Calculated properties

## tetragonal Y8Ru4N3 (yttrium ruthenium nitride) [No. 123]
r2SCAN+rVV10 results
density: 7.05 g/cm³
cohesive energy: 6.04 eV/atom
states at Fermi level: 0.43 per eV per atom

## rhombohedral RbNa2Au3P2 (rubidium sodium gold phosphide) [No. 166]
r2SCAN+rVV10 results
density: 7.00 g/cm³
energy above competing phases: 2 meV/atom
cohesive energy: 3.18 eV/atom